[PBE] Mg₃La₃Tl₂Ga in P-6, No. 174: volume per atom = 27.8 A^3/atom